Calculations on Co(IO3)2 (P3) with r2SCAN+U yield an atomic volume of 14.4 A^3/atom.
With TDDFT on the F centre (PBE0, in an embedded cluster), we obtain for CsCl-type rubidium bromide a mean F-center absorption energy (TDDFT) of 2.36 eV, a photon energy hν of the lowest F-centre band component (TDDFT) of 2.36 eV and a splitting of the F-center band components at the TD-DFT level of 0.00 eV.
Calculations on the (010) surface of NaWS3 (P-1) with r2SCAN+rVV10 yield a surface formation energy of 0.25 J/m^2.
Calculations on Sr23MoSi7PO8 (Pm) with r2SCAN+rVV10 yield a crystal density of 4.13 g/cm^3, an E_hull (compound itself excluded from the hull) of 107 meV per atom and a crystal binding energy relative to isolated atoms of 4.23 eV atom⁻¹.
With r2SCAN+rVV10, we obtain for Zn₂ScTe₄ (C2/m) an E_f of -0.72 eV atom⁻¹.
Calculations on Cs₂NaYBr₆ (R-3m) with HSE yield a theoretical smallest direct gap of 5.44 eV.
With r2SCAN+U, we obtain for KFeGe2SiO8 (P-1) a total magnetic moment per atom of 0.00 μ_B/atom.
With HSE, we obtain for Sc₆MoO₁₂ (R-3) a theoretical band gap of 3.96 eV.
Calculations on Na₂ThMoO₆ (Pna2₁) with HSE yield a theoretical band gap of 4.28 eV.
Calculations on defect chalcopyrite zinc gallium telluride (I-4) with r2SCAN+rVV10 yield a total magnetic moment per atom of 0.00 μ_B/atom.
With HSE, we obtain for Sc(O₂)(OH)·3H₂O (Cm) a theoretical smallest direct gap of 5.38 eV.
Calculations on Rb₄Sr₂ZrNbO₇N (P1) with r2SCAN+rVV10 yield an atomic volume of 20.6 A^3/atom.
With r²SCAN, we obtain for the (100) surface of Li2SrBr4 (C2/m) an ionisation energy of 7.42 eV.
Calculations on TlIn₃(BO₃)₄ (R-3c) with r2SCAN+rVV10 yield an E_f of -2.19 eV atom⁻¹.
With r²SCAN, we obtain for Li₃CuO₂ (P4₂/mcm) a crystal density of 3.50 g/cm^3, an E_hull (compound itself excluded from the hull) of 29 meV per atom and a crystal binding energy relative to isolated atoms of 4.00 eV atom⁻¹.
Calculations on the (110) surface of Nb₅Ru₃ (Im-3m) with r²SCAN yield a surface formation energy of 2.38 J/m^2.
With HSEsol, we obtain for BeIn₁₅As₁₅Se (Cm) a crystal density of 5.66 g/cm^3.
Calculations on Ba₂ScZr₂N₃ (P4/nmm) with r²SCAN yield a bulk modulus K of 41 GPa.
Calculations on the Clᵢ defect in magnesium orthogermanate (Mg₂GeO₄) (P4₁22) with r2SCAN, against HSE06's band edges yield a position of the defect's donor level below E_CBM of 1.86 eV, an acceptor ionization energy ΔE_A from the valence band edge of 3.80 eV and a deepest defect level measured from the nearest band edge of 1.86 eV.
Calculations on hafnium pentatelluride (HfTe₅) (Cmcm) with r2SCAN+rVV10 yield an E_f of -0.50 eV atom⁻¹.
With r²SCAN, we obtain for Eu2Te4O11 (C2/c) a bulk modulus K of 53 GPa.
With r²SCAN, we obtain for the (121) surface of ReIr₄ (I4/m) a work function of 5.43 eV.
With r2SCAN+rVV10, we obtain for LuInSe₂ (P6₃/mmc) an E_f of -1.44 eV atom⁻¹.
Calculations on KTa₁₄Nb₈Bi₄ (P4/mmm) with r²SCAN yield a theoretical band gap of 0.00 eV.
With r2SCAN+rVV10, we obtain for the Hᵢ defect in ZnInSbTe (Pmn2₁) a partial atomic volume of a single added H atom of 23.0 Å3.
With r²SCAN, we obtain for the (211) surface of Ho₂InGe₂ (P4/mbm) a surface formation energy of 0.90 J/m^2.
With r²SCAN, we obtain for W3Ni2Ir3 (Amm2) a bulk modulus K of 329 GPa.
Calculations on BeZnSi₂As₄ (I-42m) with HSE yield a theoretical band gap of 1.16 eV.
With r2SCAN+rVV10, we obtain for GaHfSe₃ (C2/m) a total magnetic moment per atom of 0.00 μ_B/atom.
With r2SCAN+rVV10, we obtain for Ag₃BiF₆ (P2₁/c) an E_f of -1.70 eV atom⁻¹.
With r²SCAN, we obtain for the (100) surface of IrSiTe (P21/c) an ionisation energy of 5.26 eV.
Calculations on AgBiCu₁₅Ga₈Al₇Te₃₂ (P-4) with HSEsol yield an E_f of -0.41 eV atom⁻¹.